Computed values

## LuAgSe2 [P212121]
r2SCAN meta-GGA results
electron effective mass along a: 0.37 m_0
electron effective mass along b: 1.6 m_0
electron m* (∥ c): 2.1 m_0

## Ru2Ge3 [Pbcn]
r2SCAN meta-GGA results
electron m* (∥ c): 0.89 m_0
electron effective mass along a: 2.8 m_0
electron effective mass along b: 9.4 m_0

## NaBa$_2$AcSe$_4$ [P2/m]
r2SCAN+rVV10 results
electron effective mass along b: 0.32 m_0
m$_e$* along [101]: 0.33 m_0
m$_e$* along [10$\bar{1}$]: 2.7 m_0

## MoH$_2$Br$_8$ [C2/m]
r2SCAN+rVV10 results
effective mass m$_n$* for electrons 9° away from the a axis: 0.86 m_0
electron effective mass along b: 1.2 m_0
electron mass 9° off the ab-plane normal: 2.6 m_0